Calculations on SnGe (C2/m) (+3% biaxial strain in the (010) plane) with DFT-PBEsol yield a lattice constant a of 6.314 Å, a lattice constant b of 5.326 Å, a lattice constant c of 6.192 Å, a density of 6.954 g/cm³, a mean distance to the nearest neighbour of 2.733 Å and a shortest distance from Sn to its first shell of neighbours of 2.832 Å.